Simulation summary

Calculations on a shorted capacitor of wurtzite Al0.67Sc0.33N (0001) on Mo(110) and under Ru(0001) (8 cation planes thick, ordered alloy with zigzag chains of the rarer cation, bcc Mo and hcp Ru strained to fit the film, abrupt single-domain model) with LDA on r2SCAN+rVV10 geometries (remark: not checked against measurements; an energy is sensitive to the k-mesh) yield an energy difference between the polarities (polarized up minus down) of -0.59 J/m². Calculations on a ferroelectric Pca2_1 ZrO2(001) film sandwiched between W(110) electrodes under short-circuit conditions (8 cation planes thick, bcc W strained to fit the film, abrupt single-domain model, polarization counted from cubic fluorite, with 1 O removed for each outermost cation at its top interface) with PBEsol with a finer k-mesh on r2SCAN+rVV10 geometries (remark: not checked against measurements) yield an energy difference between the polarities (polarized up minus down) of 0.37 J/m². With PBEsol on r2SCAN+rVV10 geometries, we obtain for a shorted MIM structure with ruthenium-terminated RuAl(001) plates and a (001)-oriented P4mm PbTiO3 insulator (16-cation-plane film, TiO2-terminated at the bottom and PbO-terminated at the top, RuAl (CsCl type) strained to the film in-plane lattice, sharp interfaces, single domain) (remark: not checked against measurements; the electrode is strained by up to 8.0%; an energy is sensitive to spin) an energy difference between the polarities (polarized up minus down) of 0.46 J/m². With PBEsol on r2SCAN+rVV10 geometries, we obtain for a shorted MIM structure with nickel-terminated NiAl(001) plates and a (001)-oriented P4mm PbZr0.5Ti0.5O3 insulator (16 cation planes thick, ending in (Zr,Ti)O2 below and PbO above, ordered alloy, CsCl-type NiAl strained to fit the film, abrupt single-domain model) (remark: not checked against measurements) an energy difference between the polarities (polarized up minus down) of -0.60 J/m². Calculations on a shorted capacitor of polar (Pca21) Hf0.5Zr0.5O2 (001) between Ti-ended TiN(111) electrodes (8 cation planes thick, ordered alloy, rock-salt TiN strained to fit the film, abrupt single-domain model, polarization counted from cubic fluorite, with Al in place of the metal of the electrode's first plane at its top interface) with LDA on r2SCAN+rVV10 geometries (remark: not checked against measurements) yield an energy difference between the polarities (polarized up minus down) of 0.19 J/m². Calculations on the RuO2/o-Hf0.5Zr0.5O2/RuO2 stack in short circuit ((001)-oriented Pca2_1 film, O-terminated (100) electrodes) (8 cation planes thick, ordered alloy, rutile RuO2 strained to fit the film, abrupt single-domain model, polarization counted from cubic fluorite, with 1 O added for each outermost cation at its top interface) with RPBE on r2SCAN+rVV10 geometries (remark: not checked against measurements; an energy is sensitive to spin) yield an energy difference between the polarities (polarized up minus down) of -0.81 J/m².